First-principles data

diamond cubic Si, hafnium at an interstitial site, charge 0, spin 1, about C3v symmetry, nucleus: Si with 4 Si at 2.35 to 2.36 Å, 5.95 Å from the atom with the most spin, mean of 6 alike by DD-PBE0 on HSE06 geometries (remark: the ground state is unsure; sensitive to the k-mesh) => net spin on the atom (in its Voronoi cell) 0.008 electrons